First-principles data

r2SCAN meta-GGA gives ordered In0.75Ga0.25P (Pmm2, no. 25) a lowest optical phonon at the zone centre (negative if imaginary) of 65.61 cm⁻¹, a mean lattice thermal conductivity at 300 K of 40.94 W/(m K) and a mean lattice thermal conductivity at 300 K with a single isotope of each element of 41.65 W/(m K). r2SCAN meta-GGA gives Os3RuSe8 (R-3, no. 148) a bulk modulus of 167 GPa. MN12-SX predicts that Sr2BiNbO6 (R-3, no. 148) (constrained to the Ba2BiNbO6 lattice) has a calculated band gap of 3.48 eV. revTPSS gives rock-salt ZrN (Fm-3m) (+2.4% uniaxial strain along [001]) a density of states within about 0.2 eV of the Fermi level of 0.338 states/eV per atom, a mean Fermi velocity of 9.934 10⁵ m/s, an energy relative to the unstrained cell of 10.32 meV/atom and a uniaxial stress, positive in tension of 11.16 GPa. DFT (PBEsol) gives Zr2As (I4/mmm, no. 139) a volume of 19.1 Å³/atom. G0W0+BSE predicts that HfSnO4 (Cmmm, no. 65) has a refractive index at 589 nm with excitons of 2.000. vdW-DF-C09 gives Ca2IrH5 (I4mm, no. 107) (remark: without LO-TO splitting) a highest zone-center phonon of 1978 cm-1. r2SCAN meta-GGA gives Ba2AuTlO4 (P4/mmm, no. 123) a volume of 19.7 Å³/atom. r2SCAN+D3(BJ)-ATM gives TaWMo2N4 (Pmm2) a formation energy of -0.63 eV/atom. MS-B86bl predicts that Co4ZrTaSi4 (Cmmm, no. 65) (+1.6% (001) biaxial strain) has a density of states within about 0.2 eV of the Fermi level of 0.417 states/eV per atom, an energy relative to the unstrained cell of 9.105 meV/atom and a mean in-plane stress, positive in tension of 6.986 GPa. DFT (PBEsol) gives La2Pt2SbAs (C2/m) a volume of 23.2 Å³/atom. DFT-LDA gives BaLaCuO4 (I4mm) (+2% biaxial strain in the (001) plane) a density of states within about 0.2 eV of the Fermi level of 0.246 states/eV per atom. r2SCAN meta-GGA predicts that MgAl5 (P-62m, no. 189) has a calculated band gap of 0.00 eV. r2SCAN meta-GGA gives Ba2Zn4Bi3P (C222, no. 21) ((001) in-plane biaxial strain of +3%, no out-of-plane cell relaxation) a lowest optical phonon at the zone centre (negative if imaginary) of 32.69 cm⁻¹. DFT-LDA gives Cs2PbClI3Br2 (Fmm2, no. 42) (remark: doubtful: the cell and its end members may not have kept one structure) an energy of mixing from Cs2PbClBr5 and Cs2PbClI5 in the I4mm structure of 3.662 meV/atom. DFT-LDA gives Ca3PBrI2 (Pm, no. 6) a calculated band gap of 1.97 eV. HSE06 hybrid DFT predicts that Hg2Zn4S3Se3 (P3m1, no. 156) (ε_[0001] = -1%, uniaxial) (remark: without LO-TO splitting) has a highest zone-center phonon of 331 cm-1. HSE06+BSE predicts that CsBeCl3 (C2/m, no. 12) has a binding energy of the lowest direct exciton of 1.041 eV, an energy of the lowest bright exciton of 6.276 eV and a refractive index at 589 nm with excitons of 1.758. HSE06 hybrid DFT gives Sr2AgAu4Sb3 (P-4m2) a density of states within about 0.2 eV of the Fermi level of 0.245 states/eV per atom. DFT (PBEsol) predicts that stannite-type Cu2CdSnTe4 (ε_[100] = +1.5%, uniaxial) has an energy relative to the unstrained cell of 0.651 meV/atom and a uniaxial stress, positive in tension of 0.499 GPa. DFT-LDA gives Li5Pd (P-62m, no. 189) (constrained to the Mg5Pd lattice) a density of states within about 0.2 eV of the Fermi level of 0.361 states/eV per atom. r2SCAN meta-GGA predicts that HfCu2 (P6/mmm) (+2.25% biaxial strain in the (0001) plane) has a volume of 15.1 Å³/atom. PET-OMAD-S (machine-learned potential) gives La2InSi (Amm2, no. 38) a volume of 28.2 Å³/atom. DFT (PBEsol) predicts that Cs2Ag2HfSe2S2 (C2, no. 5) has a hole mass (harmonic mean over directions) of 0.835 m_e, a shear modulus (Hill average) of 13.81 GPa, a Young's modulus (Hill average) of 35.02 GPa, a highest zone-centre vibration of the computed cell of 353.4 cm⁻¹, an energy of mixing from Cs2Ag2HfSe4 and Cs2Ag2HfS4 in the C222 structure of 1.378 meV/atom and a Poisson's ratio (Hill average) of 0.268.